First-principles data

* OH-terminated amorphous Al2O3 (7.2 OH nm⁻²), tetrakis(dimethylamido)molybdenum adsorbed on a full inhibitor layer of acetic acid (bound by AcOH + OH* → C2H3O2* + H2O; 5.4 per nm²), 1.11 nm² cell: r2SCAN+rVV10 (remark: one patch of a glass that a learned potential made; the reference layer relaxed to a lower form; the slab has a lower form) smallest separation between an H atom of the molecule and an O atom of an inhibitor 2.49 Å, height of the precursor's Mo relative to the undisturbed layer's topmost non-H atom 3.3 Å, net Bader charge of the adsorbed molecule 0.01 e